First-principles data

Compound	Space group	Method	Result
strontium zinc gallium sulfide (Sr5ZnGa6S15)	#40	r2SCAN + SOC	hole-band spin splitting 0.00 meV; linear spin-splitting coefficient for holes 0.10 eV Å; magnitude of the conduction-band spin splitting 0.00 meV
C12H9Cl3INO	#2	r2SCAN + SOC	hole-band spin splitting 0.00 meV; linear spin-splitting coefficient for holes 0.00 eV Å; magnitude of the conduction-band spin splitting 0.00 meV; coefficient α of the linear-in-k spin splitting in the conduction band 0.00 eV Å
zinc tin fluoride (ZnSn2F6)	#14	r2SCAN + SOC	hole-band spin splitting 0.00 meV; linear spin-splitting coefficient for holes 0.00 eV Å; magnitude of the conduction-band spin splitting 0.00 meV; coefficient α of the linear-in-k spin splitting in the conduction band 0.00 eV Å
K2NaSbF6	#14	r2SCAN + SOC	hole-band spin splitting 0.00 meV; linear spin-splitting coefficient for holes 0.00 eV Å; magnitude of the conduction-band spin splitting 0.00 meV; coefficient α of the linear-in-k spin splitting in the conduction band 0.00 eV Å
BaSb2F8	C2/m	r2SCAN + SOC	hole-band spin splitting 0.00 meV; linear spin-splitting coefficient for holes 0.00 eV Å; magnitude of the conduction-band spin splitting 0.00 meV; coefficient α of the linear-in-k spin splitting in the conduction band 0.00 eV Å
SrGeSeO6	#149	r2SCAN + SOC	hole-band spin splitting 5 meV; magnitude of the conduction-band spin splitting 0.00 meV
lanthanum zinc arsenide (LaZn3As3)	#62	r2SCAN + SOC	hole-band spin splitting 0.00 meV; linear spin-splitting coefficient for holes 0.00 eV Å; magnitude of the conduction-band spin splitting 0.00 meV; coefficient α of the linear-in-k spin splitting in the conduction band 0.00 eV Å
LaSiP3	#14	r2SCAN + SOC	hole-band spin splitting 0.00 meV; linear spin-splitting coefficient for holes 0.00 eV Å; magnitude of the conduction-band spin splitting 0.00 meV; coefficient α of the linear-in-k spin splitting in the conduction band 0.00 eV Å
Rb3Hg2Br5Cl2	#139	r2SCAN + SOC	hole-band spin splitting 0.00 meV; linear spin-splitting coefficient for holes 0.00 eV Å; magnitude of the conduction-band spin splitting 0.00 meV; coefficient α of the linear-in-k spin splitting in the conduction band 0.00 eV Å
barium strontium chromium oxide (BaSrCr2O8)	#148	r2SCAN + SOC	hole-band spin splitting 0.00 meV; linear spin-splitting coefficient for holes 0.00 eV Å; magnitude of the conduction-band spin splitting 0.00 meV; coefficient α of the linear-in-k spin splitting in the conduction band 0.00 eV Å
CsLiSiAs2	#67	r2SCAN + SOC	hole-band spin splitting 0.00 meV; linear spin-splitting coefficient for holes 0.00 eV Å; magnitude of the conduction-band spin splitting 0.00 meV; coefficient α of the linear-in-k spin splitting in the conduction band 0.00 eV Å
rubidium potassium carbide (RbKC2)	#62	r2SCAN + SOC	hole-band spin splitting 0.00 meV; linear spin-splitting coefficient for holes 0.00 eV Å; magnitude of the conduction-band spin splitting 0.00 meV; coefficient α of the linear-in-k spin splitting in the conduction band 0.00 eV Å
RbSrI2Br	#123	r2SCAN + SOC	hole-band spin splitting 0.00 meV; linear spin-splitting coefficient for holes 0.00 eV Å; magnitude of the conduction-band spin splitting 0.00 meV; coefficient α of the linear-in-k spin splitting in the conduction band 0.00 eV Å
potassium yttrium molybdenum oxide (KYMo2O8)	#60	r2SCAN + SOC	hole-band spin splitting 0.00 meV; linear spin-splitting coefficient for holes 0.00 eV Å; magnitude of the conduction-band spin splitting 0.00 meV; coefficient α of the linear-in-k spin splitting in the conduction band 0.00 eV Å
C9H12O3S	#4	r2SCAN + SOC	hole-band spin splitting 0.00 meV; magnitude of the conduction-band spin splitting 0.00 meV
Ba2P2Se6	P21/c	r2SCAN + SOC	hole-band spin splitting 0.00 meV; linear spin-splitting coefficient for holes 0.00 eV Å; magnitude of the conduction-band spin splitting 0.00 meV; coefficient α of the linear-in-k spin splitting in the conduction band 0.00 eV Å
LiNbO3	P4mm	r2SCAN + SOC	hole-band spin splitting 0.00 meV; magnitude of the conduction-band spin splitting 0.00 meV
indium niobium chloride (InNbCl6)	#12	r2SCAN + SOC	hole-band spin splitting 0.00 meV; linear spin-splitting coefficient for holes 0.00 eV Å; magnitude of the conduction-band spin splitting 0.00 meV; coefficient α of the linear-in-k spin splitting in the conduction band 0.00 eV Å
C26H22N4O6	#2	r2SCAN + SOC	hole-band spin splitting 0.00 meV; linear spin-splitting coefficient for holes 0.00 eV Å; magnitude of the conduction-band spin splitting 0.00 meV; coefficient α of the linear-in-k spin splitting in the conduction band 0.00 eV Å
C17H14O6	#2	r2SCAN + SOC	hole-band spin splitting 0.00 meV; linear spin-splitting coefficient for holes 0.00 eV Å; magnitude of the conduction-band spin splitting 0.00 meV; coefficient α of the linear-in-k spin splitting in the conduction band 0.00 eV Å
Rb6Si10O23	P-62m	r2SCAN + SOC	hole-band spin splitting 0.00 meV; magnitude of the conduction-band spin splitting 0.00 meV
intermetallic Hf2RhIrBi2	#6	r2SCAN + SOC	hole-band spin splitting 14 meV; magnitude of the conduction-band spin splitting 0.00 meV; coefficient α of the linear-in-k spin splitting in the conduction band 0.13 eV Å
lead tin sulfide (Pb2SnS4)	#65	r2SCAN + SOC	hole-band spin splitting 0.00 meV; linear spin-splitting coefficient for holes 0.00 eV Å; magnitude of the conduction-band spin splitting 0.00 meV; coefficient α of the linear-in-k spin splitting in the conduction band 0.00 eV Å
strontium zirconium oxide (Sr2Zr7O16)	#148	r2SCAN + SOC	hole-band spin splitting 0.00 meV; linear spin-splitting coefficient for holes 0.00 eV Å; magnitude of the conduction-band spin splitting 0.00 meV; coefficient α of the linear-in-k spin splitting in the conduction band 0.00 eV Å